Calculated properties

ThCoSb [F-43m], neutral Th vacancy, 48-atom cell by MGGAC → total magnetization of the cell 3.988 Bohr magnetons, max. atomic spin moment ms 1.352 Bohr magnetons
Cu3V2O8 [P-1], Ge substituting for V, 1 in 4 by HSE06 (remark: doubtful: two programs disagree under PBEsol) → total magnetization of the cell 5 Bohr magnetons